Calculated properties

## HfPtAl in P-62c, Zr substituting for Hf, 1 in 12
PET-OMAD-S (machine-learned potential) results
ΔE_sub: -0.05 eV

## LuGaO3 in R-3c
PBEsol results
hole effective mass (harmonic mean over directions): 1.076 m₀
frequency of the highest optical mode at Γ in the computed cell: 705.7 cm⁻¹

## ZrPd5In4 in P4/mmm, (110) surface, 9.4 Å film
r2SCAN results
mean nearest-neighbour distance: 2.760 Å
film thickness measured between the outermost atomic centers: 7.447 Å
minimum atomic pair distance r_min: 2.684 Å

## TmTl, thin film exposing the (110) face, about 11 Å thick, with mercury in place of the outermost thallium
HSE12s results
computed band-gap energy: 0.00 eV

## Cs2KMoF6 in Fm-3m, Vac_F^×, cell size N_atoms = 30
N12 results
remark: doubtful: the moment doesn't fit the electron count, so bands are partly filled on this k-mesh
cell spin magnetic moment: 9.766 Bohr magnetons
largest local spin magnetic moment μ_spin: 2.845 Bohr magnetons

## ordered Cs0.5Rb1.5CdSn in Pm, In_Cd, In doping level: 25%
HSE06 results
computed widest DOS gap near the Fermi level EF: 0.271 eV
computed E_gap (HOMO-LUMO): 0.000 eV

## (110)-oriented Cs2TlMnCl6 surface in Fm-3m, 11.2 Å thick film
HSE06 results
vacuum work function: 6.09 eV

## CaH4SeO6 in C2/c, neutral H vacancy (site 1 of 2), 24-atom cell
PBEsol results
cell spin magnetic moment: 1 Bohr magnetons

## ordered Sc0.375Ga0.25Al0.375N in P3m1
r2SCAN results
unit cell dimension a: 3.266 Å
c lattice constant: 20.96 Å

## Ni5AsTe2, Bi_As in a sheet, 1 out of 4
HSE06 results
remark: doubtful: it includes the strain energy of another functional's geometry
ΔE_sub: 0.19 eV

## Ti5Ta3C4 in R3m
HSE06 results
DOS near EF (about ±0.4 eV): 0.450 states/eV per atom

## IrRh2Al8 in P1, N_i^×, 33-atom supercell, referenced to the pure elements
vdW-DF-cx results
remark: doubtful: it includes the strain energy of another functional's geometry
ΔEf: -0.27 eV

## Ti2Rh in I4/mmm
PBEsol results
DOS near EF (about ±0.4 eV): 0.629 states/eV per atom

## rock-salt CdO
rev-vdW-DF2 results
power reflection coefficient at 589 nm: 22.26 %
n at 589 nm: 2.645
Im(ñ) at 589 nm: 0.568
n at 193 nm: 1.705
Im(ñ) at 193 nm: 1.508
observed: refractive index = 2.49 (monteponite (halite type), at 589 nm)

## Sc5IrNi4 in P4/mmm
HSE06 results
computed band-gap energy: 0.00 eV

## (001)-oriented perovskite CaRuO3 surface, 10.6 Å thick film
r2SCAN+rVV10 results
vacuum work function: 4.27 eV

## SrCoRuGe2 in I-4m2, (100) surface, 6.2 Å film
r2SCAN results
mean nearest-neighbour distance: 2.511 Å
film thickness measured between the outermost atomic centers: 4.489 Å
minimum atomic pair distance r_min: 2.288 Å

## In3GaTe3Se, sheet
r2SCAN results
mean nearest-neighbour distance: 2.698 Å
geometric thickness (center to center of the outermost atoms): 5.567 Å
unit cell dimension a: 4.192 Å
b: 7.266 Å
average nearest-neighbor distance around Se (CN = 3): 2.616 Å
average nearest-neighbor distance around Te (CN = 3): 2.815 Å

## ordered Mg0.25Zn0.75S0.25Te0.75 in Amm2, Br_S, 1 out of 4
r2SCAN results
computed widest DOS gap near the Fermi level EF: 1.128 eV
computed E_gap (HOMO-LUMO): 0.000 eV

## NbSn2Se5S in Cm
r2SCAN-L results
remark: doubtful: it includes the strain energy of another functional's geometry
NbSn2S6–NbSn2Se6 mixing energy (C2/m endmembers as reference): -7.178 meV/atom

## MgAgSn in F-43m
r2SCAN-L results
remark: doubtful: it includes the strain energy of another functional's geometry
formation energy per atom: -0.10 eV atom⁻¹

## Ta3Ru in Pm-3n, Vac_Ta^×, cell size N_atoms = 32
r2SCAN results
DOS near EF (about ±0.4 eV): 0.678 states/eV per atom

## La6NO5 in C2/m
r2SCAN+SOC results
DOS near EF (about ±0.4 eV): 0.425 states/eV per atom

## BaHfAu2Ga2 in P-6m2
vdW-DF3-opt1 results
DOS near EF (about ±0.2 eV): 0.506 states/eV per atom